First-principles data

r2SCAN run on orthorhombic Ga₂AsSeCl (Pmn2₁, #31) (remark: or more) finished: highest hole effective mass in any crystal direction = 50 m_0
PBEsol run on orthorhombic LuCoNi₃P₂ (Pmn2₁, #31) finished: net magnetization = 0.0 μB per atom
r2SCAN, for the best-conducting or the mean polarisation run on B2 PtAl finished: lowest plasmon resonance energy (max-conductivity or avg. polarization) = 19.66 eV
r2SCAN+rVV10 run on hexagonal La₂Pt₂I (P6₃/mmc, #194) finished: max. eigenvalue of the ω_p tensor = 2.68 eV, middle plasma frequency divided by the lowest = 1.2